Relaxed structures from a DFT study of perovskite GdScO3; (110) film at 0% biaxial strain

They can include metastable forms, forms that only their symmetry keeps from distorting, and reference structures, such as a clean host or a free molecule. Many lattices were held, and may come from another functional. Learned potentials proposed many of the starting structures, and made any amorphous part.

A crystal, started in the perovskite structure (GdScO3), loosely relaxed in PBEsol while clamped as a (110) film:
{"group": "Pnma", "cell": {"a": 5.656, "b": 7.878, "c": 5.571}, "sites": [["Gd", "4c", 0.0573, 0.25, 0.4833], ["O", "4c", 0.0521, 0.75, 0.1255], ["O", "8d", 0.1961, 0.5653, 0.6967], ["Sc", "4a", 0, 0, 0]]}

A crystal, started in the perovskite structure (GdScO3), relaxed in PBEsol while clamped as a (110) film:
{"group": "P-1", "cell": {"a": 5.498, "b": 5.639, "c": 7.885, "alpha": 88.98, "beta": 88.97, "gamma": 89.96}, "sites": [["Gd", "2i", 0.0183, 0.441, 0.253], ["Gd", "2i", 0.4818, 0.941, 0.2489], ["O", "2i", 0.125, 0.949, 0.7493], ["O", "2i", 0.1944, 0.6952, 0.4365], ["O", "2i", 0.1977, 0.6979, 0.0678], ["O", "2i", 0.3029, 0.1958, 0.0648], ["O", "2i", 0.3051, 0.1973, 0.4335], ["O", "2i", 0.3749, 0.449, 0.7508], ["Sc", "1a", 0, 0, 0], ["Sc", "1b", 0, 0, 0.5], ["Sc", "1e", 0.5, 0.5, 0], ["Sc", "1h", 0.5, 0.5, 0.5]]}

A crystal, started in the perovskite structure (GdScO3), relaxed in r2SCAN+rVV10 while clamped as a (110) film:
{"group": "P-1", "cell": {"a": 5.515, "b": 5.654, "c": 7.899, "alpha": 89.0, "beta": 88.98, "gamma": 90.0}, "sites": [["Gd", "2i", 0.0167, 0.4417, 0.2527], ["Gd", "2i", 0.4833, 0.9418, 0.249], ["O", "2i", 0.1236, 0.9498, 0.7493], ["O", "2i", 0.1932, 0.6944, 0.4373], ["O", "2i", 0.1955, 0.6963, 0.066], ["O", "2i", 0.3049, 0.1944, 0.0635], ["O", "2i", 0.3066, 0.1962, 0.4347], ["O", "2i", 0.3763, 0.4497, 0.7508], ["Sc", "1a", 0, 0, 0], ["Sc", "1b", 0, 0, 0.5], ["Sc", "1e", 0.5, 0.5, 0], ["Sc", "1h", 0.5, 0.5, 0.5]]}

A crystal, started in the perovskite structure (GdScO3), relaxed in LDA while clamped as a (110) film:
{"group": "P-1", "cell": {"a": 5.452, "b": 5.593, "c": 7.8, "alpha": 91.02, "beta": 91.06, "gamma": 90.05}, "sites": [["Gd", "2i", 0.0183, 0.5602, 0.2489], ["Gd", "2i", 0.4819, 0.0602, 0.253], ["O", "2i", 0.1246, 0.0499, 0.7509], ["O", "2i", 0.1945, 0.3029, 0.434], ["O", "2i", 0.1971, 0.3041, 0.0646], ["O", "2i", 0.3023, 0.8019, 0.0673], ["O", "2i", 0.3058, 0.805, 0.437], ["O", "2i", 0.3755, 0.5497, 0.7493], ["Sc", "1a", 0, 0, 0], ["Sc", "1b", 0, 0, 0.5], ["Sc", "1e", 0.5, 0.5, 0], ["Sc", "1h", 0.5, 0.5, 0.5]]}
